Calculated properties

1. Si on C's site near the interface of SiO2 on 4H-SiC(1-100), 0.2 Å into the amorphous SiO2 from interface 1, at a site bonded to 1 O + 3 Si: DFT (r2SCAN) (remark: one site in one model; shallow levels aren't counted) equilibrium defect charge at E_F − E_V = 0, referenced to the 4H-SiC valence band 1 e, equilibrium defect charge with E_F aligned to the bottom of the conduction band of 4H-SiC 0.00 e